Simulation summary

rhombohedral InGaSe3 in No. 160 by r²SCAN+rVV10 → computed bandgap 0.78 eV
monoclinic MnFeO3(OH) in No. 7 by r²SCAN+rVV10 → shear modulus μ 108 GPa, modulus of elasticity in tension 274 GPa
NaYS2 in R-3m by r²SCANh → computed Eg (direct) 4.18 eV, density 3.23 g cm⁻³, formation energy ΔEcp relative to the most competing phases -164 meV per atom
tetragonal Cs5KS2 in No. 140 by DFT (PBE) → ΔHf -0.73 eV atom⁻¹
monoclinic CsRuSe2 in No. 12 by DFT (r2SCAN) → density 5.05 g cm⁻³, formation energy ΔEcp relative to the most competing phases 44 meV per atom, E_coh per atom 3.74 eV atom⁻¹
monoclinic NaAgHgO2 in No. 9 by r²SCAN+rVV10 → formation energy ΔEcp relative to the most competing phases 51 meV per atom
KYb2NiO5 in P21 by r²SCAN+U → ΔHf -2.45 eV atom⁻¹
KV(BO3)2 in R-3 by r²SCAN+rVV10 → ΔHf -2.49 eV atom⁻¹